When pseudocubic C3P4 is calculated with r2SCAN+rVV10, the net spin moment is 0.00 μB/atom.